{"formula": "ordered W0.5Mo0.5Se2", "case": "Sb incorporated on the Se sublattice (next to 2 Mo and 1 W) in a sheet, 1/24 substitution", "xc": "PBE", "remark": "doubtful: it includes the strain energy of another functional's geometry", "substitution energy [eV]": 2.03}
{"formula": "Ir4Ni3PdGe3Si5", "sg": "Pm", "xc": "PBEsol", "mean density of states in a window of roughly ±0.4 eV centred on E_F [states/eV per atom]": 0.315, "ΔE_mix vs. Pm Ir4Ni4Ge3Si5 and Pm Ir4Pd4Ge3Si5 [meV atom⁻¹]": 5.356}
{"formula": "Al3PSb2", "sg": "Cm", "case": "neutral Sb monovacancy, cell size N_atoms = 30", "xc": "r2SCAN", "average outward breathing displacement of the defect's nearest neighbours [Å]": -0.232, "maximum atomic displacement in the host lattice [Å]": 0.677}
{"formula": "Fe2CoNi", "sg": "P4/mmm", "xc": "MACE-MPA-0 (machine-learned potential)", "lowest zone-centre optic mode frequency (negative when imaginary) [1/cm]": 112.5}
{"formula": "zinc dichloride (ZnCl2)", "sg": "I-42d", "case": "(110) surface, t_film = 9.7 Å", "xc": "PBE+D3", "E_vac − E_CBM [eV]": 3.85}
{"formula": "Pd2Pt4Ge3", "sg": "Amm2", "xc": "PBE", "mean density of states in a window of roughly ±0.4 eV centred on E_F [states/eV per atom]": 0.225}
{"formula": "Ge2N2O (010)", "sg": "Cmc2_1", "case": "t_film = 11.7 Å", "xc": "PBE", "calculated bandgap energy [eV]": 1.64}
{"formula": "rutile vanadium(IV) oxide (001)", "sg": "P4_2/mnm", "case": "t_film = 5.6 Å", "xc": "PBEsol", "mean density of states in a window of roughly ±0.2 eV centred on E_F [states/eV per atom]": 0.490, "spin polarisation near the Fermi level [%]": 93.28, "highest spin moment of any atom [μ_B]": 0.808}
{"formula": "BaClBr", "sg": "P4/nmm", "xc": "PBE0@PBE", "calculated E_g^dir [eV]": 6.353}
{"formula": "4H-carborundum (10-10)", "case": "H-terminated 8.1 Å slab", "xc": "WC", "calculated E_g^dir [eV]": 2.664, "lab value": "bulk SiC (3C, F-43m): smallest direct gap 6.0 eV (298 K)"}
{"formula": "hexagonal cadmium(II) selenide (10-10)", "case": "t_film = 11.2 Å", "xc": "HSE06@PBE", "calculated bandgap energy [eV]": 1.91, "lab value": "bulk CdSe (hexagonal, P63mc): band gap 1.7 eV"}
{"formula": "Th2Cu", "case": "(101)-oriented film, thickness t ≈ 9 Å", "xc": "LDA", "WF [eV]": 3.46}
{"formula": "GaAlP2", "sg": "P3m1", "case": "Hg substituting for Al (site 2 of 3), 1 in 9", "xc": "r2SCAN+rVV10", "remark": "doubtful: it includes the strain energy of another functional's geometry", "substitution energy [eV]": 2.72}
{"formula": "PbSi3CGe3", "sg": "Cm", "xc": "MACE-MPA-0 (machine-learned potential)", "remark": "doubtful: it relaxed to a cell whose proportions differ from the given one's by over 8%", "atomic volume [Å³/atom]": 20.3}
{"formula": "ordered W0.5Mo0.5Si2 (010)", "sg": "P2_1/m", "case": "t_film = 6.8 Å", "xc": "PBE", "surface energy [J/m2]": 2.20}
{"formula": "monoclinic caustic soda (010)", "case": "t_film = 6.8 Å", "xc": "PBEsol", "E_vac − E_CBM [eV]": 1.42}
{"formula": "α-cristobalite SiO2", "sg": "P43212", "case": "(100) surface, 5.1 Å film", "xc": "PBE", "ionisation energy [eV]": 8.53, "lab value": "SiO2 (amorphous): ionisation energy 9.4 eV"}
{"formula": "In2GaAlN4", "sg": "Pm", "xc": "PBE", "ΔE_mix vs. Pm Ga3AlN4 and Pm In3AlN4 [meV atom⁻¹]": -1.351}
{"formula": "PbSiGe2", "sg": "R3m", "xc": "r2SCAN+SOC", "mean density of states in a window of roughly ±0.2 eV centred on E_F [states/eV per atom]": 0.124}
{"formula": "TaZrCu", "sg": "I4mm", "case": "(100) surface, 5.8 Å film", "xc": "r2SCAN+SOC", "remark": "doubtful: it includes the strain energy of another functional's geometry", "surface energy [J/m2]": 2.21}
{"formula": "YSc2N3", "sg": "C2/m", "case": "Ca incorporated on the Y sublattice, 1/5 substitution", "xc": "PBEsol", "substitution energy [eV]": 2.56}
{"formula": "Sc2AlGaN4", "sg": "P4/mmm", "case": "neutral N monovacancy (next to 1 Al, 1 Ga and 4 Sc), pure-element reservoirs, 32-atom supercell", "xc": "PBE", "energy of formation [eV]": 2.59}
{"formula": "TiMoS4", "sg": "P-6m2", "case": "Sc incorporated on the Ti sublattice, 1/4 substitution", "xc": "r2SCAN+D3(BJ)", "length of lattice vector a [Å]": 3.279, "unit cell dimension c [Å]": 11.90, "average nearest-neighbor distance at the 6-coordinate dopant site [Å]": 2.496, "relative change in volume per atom [%]": 0.234}
{"formula": "muriate of potash (KCl)", "case": "neutral Cl monovacancy, cell size N_atoms = 32", "xc": "PBE", "remark": "doubtful", "net μ_spin per cell [μ_B]": 1.001}